ScZrSnC in P-6m2; r²SCAN+D3(BJ); D(E) averaged from about 0.4 eV below to about 0.4 eV above E<sub>F</sub>: 0.341 states/eV per atom